DFT results

α-cristobalite SiO2(101) with 4.9 single silanols per nm², reaction O-H* + Si(OEt)4 → O-Si(OEt)3* + EtOH (first ligand exchange), 1.63 nm² cell; rev-vdW-DF2//r2SCAN+rVV10 (remark: r2SCAN+rVV10 missed its lab check on barriers); activation energy from the adsorbed state: 1.25 eV; transition-state energy relative to the separated reactants: 0.06 eV; reverse activation energy from the adsorbed products: 1.36 eV
amorphous HfO2 surface with an OH density of 6.7 nm⁻², reaction [C5H7O2]* + Ru(EtCp)2 → EtCp* + [C5H7O2]Ru(EtCp)* (Ru(EtCp)2 = bis(ethylcyclopentadienyl)ruthenium) at a full inhibitor layer of acetylacetone (enol) (bound by Hacac + OH* → C5H7O2* + H2O; 3.3 per nm²), 1.19 nm² cell; ωB97M-V//r2SCAN+rVV10 (remark: not checked against measurements; crowded by its periodic images; from a constrained structure, not a true saddle; one patch of a glass that a learned potential made); activation barrier from the adsorbed state: 4.96 eV
Ru(0001) surface covered by disordered RuO2 with 3.8 OH/nm² (Ru native-oxide model), reaction AcOH → OAc* + H* (by O-H scission; AcOH = acetic acid), 1.57 nm² cell; RPBE//r2SCAN+rVV10 (remark: r2SCAN+rVV10 missed its lab check on barriers; a lower path may exist; its electronic state is in doubt; one patch of a glass that a learned potential made; the saddle may be that of another motion); activation barrier from the adsorbed state: 0.47 eV; transition-state energy relative to the separated reactants: 0.26 eV
otherwise H-covered 4H-SiC(0001) with bilayer steps, reaction SiH2Cl* + H* → SiH2* + HCl(g) (elimination from an adsorbed fragment; the group's Cl leaves with the other site's H) at an atom of a step's edge and the lower terrace's nearest (C-SiH2Cl and Si-H), 2.62 nm² cell; ωB97M-V//r2SCAN+rVV10 (remark: not checked against measurements; the reference surface relaxed to a lower form); energy barrier: 2.78 eV; reverse activation energy from the adsorbed products: 1.25 eV
Si0.5Ge0.5(100) surface with OH on the Si atom and H on the Ge atom of every dimer, on alternating sides of the dimer row, etch step (*Ge)(*GeH)(*Si)Si(OH) + H2O(g) → (*GeH)(*Si)Si(OH)2 + *GeH (H2O breaking the Si-Ge back bond), at the Si that starts bonded to O at 1.66, Si at 2.36, Ge at 2.39 and Ge at 2.47 Å, whose 2.39 Å bond breaks, 1.22 nm² cell; RPBE//r2SCAN+rVV10 (remark: r2SCAN+rVV10 missed its lab check on barriers; one random arrangement of the alloy); activation energy from the adsorbed state: 1.65 eV; transition-state energy relative to the separated reactants: 1.39 eV; energy barrier for the reverse reaction: 1.09 eV
amorphous Ta2O5, reaction Ta-O + H2O → Ta-OH + H-O of one molecule with one Ta-O bond, at one 1.81 Å bond picked as typical, with the attacked Ta bonded to 5 O, and the leaving O to 2 Ta at an angle of 141° to the bond; r2SCAN+rVV10 (remark: barely checked against measurements; a learned potential made the glass; other bonds change too; probably about 0.2 eV too low, to judge by coupled cluster on molecules; the search is unsure in glasses with a metal; includes the molecule's move from another atom, where it may react more easily; the attacked bond doesn't fully break); ΔE‡ relative to the molecule's lowest minimum beside the bond: 1.27 eV
Mo native oxide, modeled as a-MoO3 with 4.1 OH/nm², reaction RuO4 → RuO4 (which only trades O with the surface, and is left with no bond to it), 1.46 nm² cell; rev-vdW-DF2//r2SCAN+rVV10 (remark: r2SCAN+rVV10 missed its lab check on barriers; from a constrained structure, not a true saddle; one patch of a glass that a learned potential made); activation barrier from the adsorbed state: 0.97 eV; transition-state energy relative to the separated reactants: 0.62 eV
Si(111) capped by a monolayer of H, one on each topmost Si, etch step (*Si)SiH2F + HF(g) → *SiH + SiH2F2(g) (HF breaking the last Si-Si back bond), 1.15 nm² cell; RPBE//r2SCAN+rVV10 (remark: r2SCAN+rVV10 missed its lab check on barriers); activation energy from the adsorbed state: 1.50 eV; transition-state energy relative to the separated reactants: 1.42 eV; reverse activation energy from the adsorbed products: 2.70 eV
CaMgSi2O6 with an amorphous structure, reaction Mg-O + H2O → Mg-OH + H-O of one molecule with one Mg-O bond, at one 2.02 Å bond picked for a low transition state and for a low product, with the attacked Mg bonded to 5 O, and the leaving O to 1 Si, 1 Mg and 1 Ca at angles of 88° and 118° to the bond; PBE0-D3(BJ) on r2SCAN+rVV10 geometries (remark: barely checked against measurements; a learned potential made the glass; other bonds change too; probably about 0.2 eV too low, to judge by coupled cluster on molecules; the search is unsure in glasses with a metal; includes the molecule's move from another atom, where it may react more easily; the attacked bond doesn't fully break); ΔE‡ relative to the molecule's lowest minimum beside the bond: 0.35 eV
CuCl2(001), ligand transfer Cl* + Zn(C2H5)2 → C2H5* + ZnCl(C2H5), which hands C2H5 to a top Cu atom (originally bonded to 4 Cl), 1.67 nm² cell; HSE06-D3(BJ)//r2SCAN+rVV10 (remark: r2SCAN+rVV10 missed its lab check on barriers; a barrierless path may exist; a higher saddle may lie on the way; a lower magnetic state may exist; a spin crossing wasn't calculated; its electronic state is in doubt); activation energy from the adsorbed state: 0.43 eV; reverse activation energy from the adsorbed products: 0.61 eV
Cu2O(100) with 5.6×10¹⁴ cm⁻² bridging OH (copper native oxide model), reaction [C4H9S]* + MoCl5 → Cl* + [C4H9S]MoCl4 at a full inhibitor layer of butanethiol (bound by BuSH + OH* → C4H9S* + H2O; 5.6 per nm²), 1.43 nm² cell; rev-vdW-DF2//r2SCAN+rVV10 (remark: not checked against measurements; a higher saddle may lie on the way; a surface atom is drawn up, over an unknown barrier; from a constrained structure, not a true saddle; includes a rearrangement of the surface; the adsorbed precursor is ionized, so this holds only at about one per cell; the top may be a constrained point on the way into the layer); activation barrier from the adsorbed state: 2.98 eV
H-covered diamond(001)-2×1, reaction H* + H* → H2(g) (recombinative desorption) at the two atoms of one dimer (C-H and C-H), 1.01 nm² cell; RPBE//r2SCAN+rVV10 (remark: r2SCAN+rVV10 missed its lab check on barriers; a spin crossing wasn't calculated; its electronic state is in doubt; the saddle may be that of another motion); energy barrier: 4.50 eV; reverse activation energy from the adsorbed products: 1.13 eV; overall barrier height, largest energy difference between any state and a later, higher one, counting desorption: 4.50 eV
amorphous Al2O3 surface with an OH density of 7.2 nm⁻², reaction C4H12NOSi* + H2O → C4H13NOSi + OH* at a full inhibitor layer of bis(dimethylamino)dimethylsilane (bound by SiMe2(NMe2)2 + H* → SiC4H12N* + C2H7N; 1.8 per nm²), 1.11 nm² cell; rev-vdW-DF2//r2SCAN+rVV10 (remark: r2SCAN+rVV10 missed its lab check on layers' densities and losses; one patch of a glass that a learned potential made; the slab has a lower form); activation barrier from the adsorbed state: 1.14 eV; transition-state energy relative to the separated reactants: 0.44 eV; E(adsorbed products) − E(separated reactants): 0.43 eV; ΔE_rxn (separated reactants → separated products): 0.95 eV; desorption energy E_des of the gas-phase product: 0.51 eV
bixbyite Y2O3(111) with a bridging hydroxyl coverage of 3.1 OH/nm², reaction O-H* + MoO2Cl2 → O-MoO2Cl* + HCl (first ligand exchange), 1.94 nm² cell; ωB97M-V//r2SCAN+rVV10 (remark: r2SCAN+rVV10 missed its lab check on barriers; a higher saddle may lie on the way; a lower path may exist); activation energy from the adsorbed state: 2.03 eV; transition-state energy relative to the separated reactants: -0.87 eV; reverse activation energy from the adsorbed products: 0.53 eV
bare Cu(111), reaction toluidine → C7H8N* + H* (by N-H scission; toluidine = p-toluidine), 0.88 nm² cell; optB88-vdW//r2SCAN+rVV10 (remark: r2SCAN+rVV10 missed its lab check on barriers); activation barrier from the adsorbed state: 1.65 eV; transition-state energy relative to the separated reactants: 0.55 eV
otherwise H-covered Si(001)-2×1, with one P atom in the nearest like top site that isn't bonded to the site, reaction SiHCl3(g) → SiHCl2* + Cl* (dissociative adsorption) at the two atoms of one dimer (bare Si and bare Si), no H on P, 2.36 nm² cell; RPBE//r2SCAN+rVV10 (remark: r2SCAN+rVV10 missed its lab check on barriers); activation energy from the adsorbed state: 0.29 eV; transition-state energy relative to the separated reactants: 0.40 eV; activation energy for the back reaction: 1.95 eV; energetic span of the reaction path (largest rise from any state to a later one): 0.40 eV